Calculated properties

## YAcUO6 in P-31c
r2SCAN results
volume: 17 Å^3/atom

## Ag3AlTe4 in I-42m
r2SCAN+rVV10 results
volume: 30 Å^3/atom

## C18H11ClN3O4Re in P-1
r2SCAN+rVV10 results
volume: 11 Å^3/atom

## Na3PdIn3O8 in R-3m
r2SCAN results
volume: 13 Å^3/atom

## LaNiRhGaAs in P4/nmm
r2SCAN results
volume: 18 Å^3/atom

## KW2O2Br6 in Immm
r2SCAN+U+rVV10 results
volume: 25 Å^3/atom

## Y4Ir in I4/m
r2SCAN results
volume: 28 Å^3/atom

## Y2Rh3Al5 in Cmc21
r2SCAN results
volume: 18 Å^3/atom